Calculated properties

* wurtzite AlN (P63mc), Li on Al's site next to O on N's site, charge +1, spin 1, about Cs symmetry, nucleus: N with 3 Al at 1.86 Å and 1 Li at 1.98 Å, 3.28 Å from the atom with the most spin: HSE06 nitrogen-14 hyperfine interaction tensor eigenvalue closest to zero 1.62 MHz, ¹⁴N principal hyperfine coupling constant (middle by magnitude) 2.89 MHz, ¹⁴N HFC tensor principal value of greatest magnitude 11.0 MHz, part of the ¹⁴N hyperfine constant a_iso due to core-electron spin polarization -3.39 MHz
* zinc-blende BN, (H_i + O_N) complex, charge +1, spin 1/2, about C3v symmetry, nucleus: N with 4 B at 1.51 to 1.57 Å, 2.05 Å from the atom with the most spin, mean of 3 alike: HSE06 (remark: this charge is never the stable one) nitrogen-14 hyperfine interaction tensor eigenvalue closest to zero -0.25 MHz, ¹⁴N principal hyperfine coupling constant (middle by magnitude) -0.44 MHz, ¹⁴N HFC tensor principal value of greatest magnitude 8.00 MHz, part of the ¹⁴N hyperfine constant a_iso due to core-electron spin polarization -1.92 MHz